V_O with added H near the a-Al2O3/a-SiO2 interface, 2.6 Å into the amorphous Al2O3 from interface 1
functional: HISS
remark: one site in one model; a metastable level in HSE06; includes a wider rearrangement of the stack; an unsure charge correction; the same calculation in HSE06 missed its lab check
transition level above valence band of amorphous Al2O3 (0/-1): 5.06 eV

a-InGaZnO (In:Ga:Zn = 1:3:2), O atom (bonded to 2 Ga and 1 Zn; 3.87 Å from the defect) at an O vacancy with one H 2.6 Å away (charge -1; as H on metal; the missing O was bonded to 1 Ga and 3 Zn; the metals nearest to the vacant site are Ga at 1.5 Å, Zn at 1.7 Å, Zn at 1.8 Å, Zn at 3.0 Å and Ga at 3.3 Å)
functional: LAK on r²SCAN geometries
remark: such values missed their lab check; a learned potential made the glass; metals trap two of the electrons, and in HSE06 such forms are almost never as stable as charge +1
quadrupole coupling C_Q of ¹⁷O: 3.57 MHz

In–O bond cleavage in InCl2(H2O)-OIn(OH)2(H2O) (a cluster model of In2O3) by F⁻ in aqueous solution, 3 further explicit waters, etchant at 1 mol/L, a path on which the metal first binds the new group
functional: B3LYP-D4/C-PCM
remark: this method missed its lab check; the metal has fewer neighbors than in many solids, so may react far more easily than its film; the metal may hold too few waters; ωB97M-V's barriers on metals are below measured ones; forms with a further bridge, which can be much lower, were left out
Gibbs energy rise at 25 °C (between the two points that set ωB97M-V's barrier): 39.4 kJ/mol

luzonite Ga3AlAs4 [P-43m], interstitial N, an ordered alloy
functional: r²SCAN with HSE06 band edges
remark: a lower state may be missing; a charge may not be stable
highest stable charge: 1 e